{"compound": "Ca2ZnIn3", "space_group": "No. 8", "method": "AM05", "density of states within about 0.2 eV of the Fermi level [states/eV per atom]": 0.380}